Calculations on a hydrogen interstitial in boron nitride [F-43m] (charge +1, atom: B with 1 H at 1.40 Å and 3 N at 1.46 to 1.51 Å, 1.4 Å from the defect) with HSE06 ΔSCF on r2SCAN geometries (remark: such values missed their lab check, which had only other elements) yield a core-level B 1s binding-energy shift (relative to the perfect crystal) of 1.94 eV.